NiAl in Pm-3m, kink in the step along [1-11] on the (110) surface, unreconstructed, from the vicinal (6 5 -2) surface with kinks 8.3 Å apart and terraces 7.7 Å wide, the sort of kink that has 0.5 more Al atoms than the crystal and its terraces would have by PBEsol → lowering of the kink energy by relaxation -83 meV, number of missing neighbours per kink (within 2.98 Å, beyond the straight step's) 1.33